[GGA-PBEsol] La2RuIr3 (P63/mmc), (10-10) surface, 14.1 Å film: surface energy = 1.80 J/m²
[sX-LDA] PdAsS (P213), (001) surface, 11.8 Å film (remark: doubtful: the gap is so narrow that the bands may be crossed or inverted): calculated smallest direct gap = 0.313 eV
[r2SCAN+SOC] ScBiS₂(010) (C2/c), 5.5 Å slab (remark: doubtful: it includes the strain energy of another functional's geometry): surface energy = 0.61 J/m²
[r2SCAN+rVV10] Y10In3Sn3 (P-62m): density of states within about 0.4 eV of the Fermi level = 0.722 states/eV per atom
[HSE] Ba2CN2Br2 (C2/m) (remark: doubtful): hole mass (harmonic mean over directions) = 2.236 m_e
[HSE] In₂PSb (P3m1), phosphorus-site silicon, site fraction 1/9: density of states within about 0.4 eV of the Fermi level = 0.123 states/eV per atom
[HSE12s] AgCdInSe₃(010) (Cm), 10.7 Å slab: calculated band gap = 1.90 eV
[GGA-PBEsol] CoPtNi₃Al₃(110) (P4mm), 4.0 Å slab: density of states within about 0.2 eV of the Fermi level = 0.846 states/eV per atom
[GGA-PBEsol] AgCuAlGaSe₄ (Pm): shear modulus (Hill average) = 21.36 GPa, Young's modulus (Hill average) = 57.81 GPa, highest zone-centre vibration of the computed cell = 363.8 cm⁻¹, energy of mixing from AgCuAl2Se4 and AgCuGa2Se4 in the Amm2 structure = 0.926 meV/atom, Poisson's ratio (Hill average) = 0.353, longitudinal speed of sound in a polycrystal = 4.201 km/s
[SevenNet-0+D3(BJ) (machine-learned potential)] CuO2F2 (C2/m): energy of formation = -0.82 eV per atom
[OFR2] Mn₃VCr₃Ru (Pmmm) (remark: doubtful): volume = 12.3 Å³ per atom
[HSE] CsKPdH4 (I-4m2): calculated widest gap near the Fermi level = 3.682 eV, calculated gap between filled and empty levels = 3.682 eV
[HSE] Cd2AlIn3O8 (R-3m): energy of formation = -1.73 eV per atom
[GGA-PBEsol] Hf₃CN₂ (P1̄), neutral nitrogen-on-carbon antisite, 24-site supercell, all Δμ = 0 relative to the elemental phases: defect formation energy = -1.69 eV
[rev-vdW-DF2] Nb₂W₂S₅Te₃ (Pm), niobium-site tantalum (4-fold site), site fraction 1/4: density of states within about 0.4 eV of the Fermi level = 0.418 states/eV per atom
[GGA-PBEsol] TiMo₃C₂N₂ (P6̄m2), neutral vacant molybdenum site (next to 6 N), 32-site supercell, all Δμ = 0 relative to the elemental phases: defect formation energy = 3.92 eV